Computed values

ZrNi5B2 (Immm); r2SCAN meta-GGA; Re(ε) at 633 nm: -7.2; imaginary part of the relative permittivity at 633 nm: 26
Ti2CuZn (P4/mmm); r2SCAN meta-GGA; Re(ε) at 633 nm: 1.8; imaginary part of the relative permittivity at 633 nm: 14
Ca2CuAs2 (C2/m); r2SCAN meta-GGA; Re(ε) at 633 nm: 15; imaginary part of the relative permittivity at 633 nm: 11
Zr3NbZn2 (P4/mmm); r2SCAN meta-GGA; Re(ε) at 633 nm: 1.5; imaginary part of the relative permittivity at 633 nm: 19
Mg5Pt3 (C2/m); r2SCAN meta-GGA; Re(ε) at 633 nm: -9.3; imaginary part of the relative permittivity at 633 nm: 10
Ca2MgN (R-3m); r2SCAN meta-GGA; Re(ε) at 633 nm: 4.2; imaginary part of the relative permittivity at 633 nm: 7.9
AgAuZn (Imm2); r2SCAN meta-GGA; Re(ε) at 633 nm: -18; imaginary part of the relative permittivity at 633 nm: 5.7
Ni2AuIn (Fm-3m); r2SCAN meta-GGA; Re(ε) at 633 nm: -4.0; imaginary part of the relative permittivity at 633 nm: 12